Computed values

HSE gives ordered In₀.₄Ga₀.₆P₀.₄Sb₀.₆ [R3m, rhombohedral] (lattice fixed to that of In₂Ga₃P₂As₃) a near-Fermi-level density of states (DOS, window half-width ≈ 0.2 eV) of 0.026 states/eV per atom.
r²SCAN predicts that Al5N2P2Sb [R3m] (+2.25% uniaxial strain along [11-20], other dimensions held) (remark: doubtful) has a near-Fermi-level density of states (DOS, window half-width ≈ 0.2 eV) of 0.163 states/eV per atom.
revTPSS gives Co₂Si (dicobalt silicide) [P6̄2m, hexagonal] a near-Fermi-level density of states (DOS, window half-width ≈ 0.2 eV) of 0.594 states/eV per atom, a spin polarization near EF of -44.01 % and a largest single-site spin moment (m_max) of 1.204 μ_B.
GGA-PBEsol gives Zr₃CN₂ [Cm, monoclinic] a near-Fermi-level density of states (DOS, window half-width ≈ 0.2 eV) of 0.540 states/eV per atom, a shear modulus (VRH average) of 91.96 GPa, a Hill-averaged Young's modulus of 242.6 GPa, a free-carrier plasma energy averaged over all directions of 3.394 eV, a mean ρ0 × λ over crystal directions of 15.07 10⁻¹⁶ Ω m² and a VRH Poisson's ratio of 0.319.